SrLaAsSe in R3m, No. 160, Mg$_\text{La}$ defect / HSE06 hybrid DFT / (1-/0) defect level above the top of the valence band: 0.03 eV / (1-/0) defect level below the bottom of the conduction band: 1.33 eV
antiperovskite Mn$_3$PtN in Pm-3m, No. 221, (100) surface, top layer MnPt, then Mn$_2$N and, on the other side, top layer Mn$_2$N, then MnPt / r2SCAN meta-GGA / average surface energy: 1.56 J/m^2 / average of the principal surface stresses (mean of both faces, tension positive): 2.1 N/m